Computed values

rev-vdW-DF2 gives SiH3SiH2 adsorbed on Ru/Si-terminated CsCl-type RuSi(110) precovered with 3.1 PF3 per nm² (0.97 nm² cell) (remark: an adsorbate has partly split) a closest Si(ads)–Ru(surf) contact of 2.39 Å, a shortest bond between an Si atom of the adsorbate and an Si atom of the surface of 2.92 Å, a closest H(ads)–Ru(surf) contact of 1.76 Å, a r_max(Si–H), adsorbate-internal bonds of 1.69 Å and a Si-Si bond length of the adsorbed species of 2.86 Å.
HSE06-D3(BJ)//r²SCAN+rVV10 gives the reaction Cu(py)* + Cl* → Cu vacancy + CuCl(py)(g) (py = pyridine) at a top Cu atom (originally bonded to 3 Cl) on CuCl surface with (110) orientation (1.60 nm² cell) (remark: not checked against measurements; the whole slab distorted, so it may not be the real surface) an E_des of the etch product of 2.22 eV.
HISS predicts that interstitial Ga near the a-Al2O3/a-InGaZn4O7 interface (4.6 Å into the amorphous Al2O3 from interface 2, bonded to 4 O at charge +3, bonded to 1 O at charge +1) (remark: one site in one model; a metastable level in HSE06; the same calculation in HSE06 missed its lab check) has an ε(+2/+1) − E_VBM, a-InGaZn4O7 of 3.00 eV.
PBEsol at r²SCAN's lattice gives Al on Ga's site next to interstitial N in wurtzite GaN in P63mc (charge 0, C1 symmetry, local vibrational mode: the highest of 6, mainly a stretch of N-N) a wave number within the harmonic approximation of 1232 1/cm.
rev-vdW-DF2 predicts that C2H5 adsorbed on O-precovered Ru(0001) with 9.8 O atoms per nm² (1.02 nm² cell) (remark: the layer rearranges into a higher form than its reference, and a lower one may exist) has a net Bader charge of the adsorbate of -0.07 e, a Δφ on adsorption of -0.56 eV and a highest harmonic vibrational frequency of the adsorbate of 3040 1/cm.
LAK with a full core hole on r²SCAN geometries predicts that an O atom (neighbours Ga at 1.85 Å (which has 5 O), Ga at 1.94 Å (5 O), Ga at 1.97 Å (5 O)) in a-GaZnO (Ga:Zn = 2:1) (defect-free, quenched sample 2, 1 eV broadening, energy scale calibrated to ZnO's measured peak) (remark: not checked against measurements; a learned potential made the glass) has an O K-edge XANES peak height (absolute cross section, peak 1 of 3) of 1.21 Mb, a X-ray absorption cross-section σ at the 2nd of 3 O K-edge peaks of 0.68 Mb and a maximum cross-section of the 3rd of 3 peaks in the O K-edge absorption spectrum of 0.62 Mb.
DFT (r2SCAN) predicts that F at an interstitial site (F_i) in C1 W2 in P-31m (under 1 bar each of HF and H2, if no compound forms) (remark: not checked against measurements) has a common logarithm of the equilibrium F-to-host atom ratio in solid solution at 100 °C of -40.8, a common logarithm of the equilibrium F-to-host atom ratio in solid solution at 400 °C of -24.7 and a common logarithm of the equilibrium F-to-host atom ratio in solid solution at 800 °C of -17.1.
PBEsol on HSE06 geometries predicts that the C–C complex (C_B–C_N) in h-BN (at the measured lattice, charge +1, spin 1/2, about C2v symmetry, nucleus: N with 1 C at 1.36 Å and 2 B at 1.48 to 1.51 Å, 2.41 Å from the atom with the most spin, mean of 2 alike) has an isotropic ¹⁴N hfcc of 1.09 MHz, a dipolar hyperfine coupling T of ¹⁴N (A∥ = A_iso + 2T) of 3.19 MHz, a ¹⁴N quadrupole coupling constant e²qQ/h of 1.58 MHz and a spin-up minus spin-down electron count in the atom's Voronoi cell of 0.060 electrons.